{"compound": "gaseous CoCp(N2)⁺", "system": "quartet, cation of: (cyclopentadienyl)(dinitrogen)cobalt", "method": "ωB97X-D3(BJ)", "zero-point energy [eV]": 2.512}
{"compound": "gaseous SiMe(NH2)3⁺", "system": "doublet, cation of: triamino(methyl)silane", "method": "ωB97X-D3(BJ)", "zero-point energy [eV]": 3.139}
{"compound": "gaseous LuH2", "system": "name: lutetium dihydride", "method": "ωB97X-D3(BJ)", "zero-point energy [eV]": 0.218}
{"compound": "gaseous RhF2Cl⁺", "system": "quartet, cation of: chlorodifluororhodium", "method": "ωB97X-D3(BJ)", "zero-point energy [eV]": 0.152}
{"compound": "gaseous HfO(OH)⁻", "system": "singlet, anion of: hydroxooxohafnium", "method": "ωB97X-D3(BJ)", "zero-point energy [eV]": 0.399}
{"compound": "gaseous MnCp(NH2)⁺", "system": "quintet, cation of: amido(cyclopentadienyl)manganese", "method": "ωB97X-D3(BJ)", "zero-point energy [eV]": 2.969}
{"compound": "gaseous TaHCl2", "system": "name: dichlorohydridotantalum", "method": "ωB97X-D3(BJ)", "zero-point energy [eV]": 0.215}
{"compound": "gaseous W(N2)", "system": "name: (dinitrogen)tungsten", "method": "ωB97X-D3(BJ)", "remark": "a ground state's spin is unsure", "zero-point energy [eV]": 0.194}
{"compound": "gaseous HfOI", "system": "name: iodooxohafnium", "method": "ωB97X-D3(BJ)", "zero-point energy [eV]": 0.082}
{"compound": "gaseous Mo(NtBu)2", "system": "name: bis(tert-butylimido)molybdenum", "method": "ωB97X-D3(BJ)", "remark": "a ground state's spin is unsure", "zero-point energy [eV]": 6.923}
{"compound": "gaseous COBr⁻", "system": "singlet, in loosely held pieces, anion of: bromooxocarbon", "method": "ωB97X-D3(BJ)", "zero-point energy [eV]": 0.150}
{"compound": "gaseous VCl3(SMe)⁻", "system": "triplet, anion of: trichloro(methanethiolato)vanadium", "method": "ωB97X-D3(BJ)", "zero-point energy [eV]": 1.164}
{"compound": "gaseous InH3(SMe2)⁻", "system": "doublet, in loosely held pieces, anion of: (dimethyl sulfide)trihydridoindium", "method": "ωB97X-D3(BJ)", "zero-point energy [eV]": 2.379}
{"compound": "gaseous HfCpH⁺", "system": "doublet, cation of: (cyclopentadienyl)hydridohafnium", "method": "ωB97X-D3(BJ)", "zero-point energy [eV]": 2.467}
{"compound": "gaseous SiH3(NSi2H6)⁺", "system": "doublet, cation of: trisilylamine (TSA)", "method": "ωB97X-D3(BJ)", "zero-point energy [eV]": 2.215}
{"compound": "gaseous Mg(OAc)2", "system": "name: bis(acetato)magnesium", "method": "ωB97X-D3(BJ)", "zero-point energy [eV]": 2.830}